r2SCAN run on magnesium silver antimonide (No. 62) finished: colour CIELAB (L*) = 78, colour CIELAB (a*) = -1, colour CIELAB (b*) = -2, colour CIELAB (C*) = 2
r2SCAN+rVV10 run on Ag5Au2Te4 (C2/m) finished: colour CIELAB (L*) = 67, colour CIELAB (a*) = -1, colour CIELAB (b*) = 0.00, colour CIELAB (C*) = 1
r2SCAN run on MgAuZn4 (No. 216) finished: colour CIELAB (L*) = 88, colour CIELAB (a*) = 0.00, colour CIELAB (b*) = -3, colour CIELAB (C*) = 3
r2SCAN run on RhPt (C2/m) finished: colour CIELAB (L*) = 92, colour CIELAB (a*) = 0.00, colour CIELAB (b*) = 3, colour CIELAB (C*) = 3
r2SCAN run on Zr6AgTe2 (P-62m) finished: colour CIELAB (L*) = 78, colour CIELAB (a*) = -1, colour CIELAB (b*) = 4, colour CIELAB (C*) = 4
r2SCAN run on ScIrGe (No. 129) finished: colour CIELAB (L*) = 73, colour CIELAB (a*) = -7, colour CIELAB (b*) = -3, colour CIELAB (C*) = 7
r2SCAN run on TiNiAs (Pnma) finished: colour CIELAB (L*) = 76, colour CIELAB (a*) = 3, colour CIELAB (b*) = 0.00, colour CIELAB (C*) = 3
r2SCAN run on Nb5Ag (No. 65) finished: colour CIELAB (L*) = 84, colour CIELAB (a*) = 0.00, colour CIELAB (b*) = 6, colour CIELAB (C*) = 6
r2SCAN run on Pd5ZnIn2 (No. 55) finished: colour CIELAB (L*) = 83, colour CIELAB (a*) = 1, colour CIELAB (b*) = 8, colour CIELAB (C*) = 8
r2SCAN run on Mg8AuSn2 (Immm) finished: colour CIELAB (L*) = 89, colour CIELAB (a*) = -1, colour CIELAB (b*) = -1, colour CIELAB (C*) = 2
r2SCAN run on BaMgAu4Ga2 (R-3m) finished: colour CIELAB (L*) = 84, colour CIELAB (a*) = 5, colour CIELAB (b*) = 0.00, colour CIELAB (C*) = 5
r2SCAN run on Ti3Ni2Rh (No. 10) finished: colour CIELAB (L*) = 74, colour CIELAB (a*) = 5, colour CIELAB (b*) = -3, colour CIELAB (C*) = 6
r2SCAN run on RaAl4 (No. 139) finished: colour CIELAB (L*) = 83, colour CIELAB (a*) = -2, colour CIELAB (b*) = -3, colour CIELAB (C*) = 3
r2SCAN run on Sr4YIn5 (No. 123) finished: colour CIELAB (L*) = 81, colour CIELAB (a*) = 3, colour CIELAB (b*) = -2, colour CIELAB (C*) = 4
r2SCAN run on Ti4NiPd (No. 123) finished: colour CIELAB (L*) = 82, colour CIELAB (a*) = -2, colour CIELAB (b*) = 5, colour CIELAB (C*) = 5
r2SCAN run on Zr2Pd2Al (No. 15) finished: colour CIELAB (L*) = 77, colour CIELAB (a*) = 1, colour CIELAB (b*) = 9, colour CIELAB (C*) = 9
r2SCAN run on Ho2Ni2Al (Immm) finished: colour CIELAB (L*) = 79, colour CIELAB (a*) = 0.00, colour CIELAB (b*) = 2, colour CIELAB (C*) = 2
r2SCAN run on Hf5TiN5 (No. 12) finished: colour CIELAB (L*) = 77, colour CIELAB (a*) = 4, colour CIELAB (b*) = -1, colour CIELAB (C*) = 4
r2SCAN run on SrAg9Al2 (No. 141) finished: colour CIELAB (L*) = 93, colour CIELAB (a*) = 0.00, colour CIELAB (b*) = 6, colour CIELAB (C*) = 6
r2SCAN run on La2Pt3CuAs4 (No. 115) finished: colour CIELAB (L*) = 73, colour CIELAB (a*) = -4, colour CIELAB (b*) = -3, colour CIELAB (C*) = 4
r2SCAN+U run on Rb5UO5 (No. 12) finished: colour CIELAB (L*) = 32, colour CIELAB (a*) = -4, colour CIELAB (b*) = 6, colour CIELAB (C*) = 7
r2SCAN run on PtAu5 (Cmmm) finished: colour CIELAB (L*) = 83, colour CIELAB (a*) = -1, colour CIELAB (b*) = 8, colour CIELAB (C*) = 8
r2SCAN+rVV10 run on Rb3Y2HfS6 (C2/m) finished: colour CIELAB (L*) = 45, colour CIELAB (a*) = 1, colour CIELAB (b*) = -4, colour CIELAB (C*) = 4
r2SCAN run on Ba2Pt4AgAs3 (No. 115) finished: colour CIELAB (L*) = 75, colour CIELAB (a*) = -4, colour CIELAB (b*) = 9, colour CIELAB (C*) = 10
r2SCAN run on Y3Pd4Ga2 (No. 12) finished: colour CIELAB (L*) = 78, colour CIELAB (a*) = 5, colour CIELAB (b*) = 11, colour CIELAB (C*) = 12
r2SCAN run on La3AcRu (C2/m) finished: colour CIELAB (L*) = 81, colour CIELAB (a*) = -2, colour CIELAB (b*) = 6, colour CIELAB (C*) = 6
r2SCAN run on Ti6Bi2As (No. 189) finished: colour CIELAB (L*) = 75, colour CIELAB (a*) = 4, colour CIELAB (b*) = 3, colour CIELAB (C*) = 5
r2SCAN run on Sc4AsSe3 (No. 65) finished: colour CIELAB (L*) = 46, colour CIELAB (a*) = 9, colour CIELAB (b*) = -13, colour CIELAB (C*) = 16
r2SCAN run on Ca3Rh4Sn2 (No. 12) finished: colour CIELAB (L*) = 78, colour CIELAB (a*) = 1, colour CIELAB (b*) = 3, colour CIELAB (C*) = 3
r2SCAN run on LiTmSn (No. 186) finished: colour CIELAB (L*) = 77, colour CIELAB (a*) = 1, colour CIELAB (b*) = 10, colour CIELAB (C*) = 10
r2SCAN run on Ca2RhGa3 (No. 194) finished: colour CIELAB (L*) = 79, colour CIELAB (a*) = 0.00, colour CIELAB (b*) = 0.00, colour CIELAB (C*) = 0.00
r2SCAN run on LaPtAl4 (No. 63) finished: colour CIELAB (L*) = 80, colour CIELAB (a*) = 2, colour CIELAB (b*) = 1, colour CIELAB (C*) = 2